A 2D slab of hafnium vanadium selenide (HfVSe4) (space group C2/m, No. 12) (2-layer) was studied in rSCAN, where its electronic density of states near the Fermi level (within about 0.2 eV) equals 0.292 states/eV per atom, its near-EF spin polarization equals 66.41 % and its maximum atom-resolved spin moment equals 1.389 μB.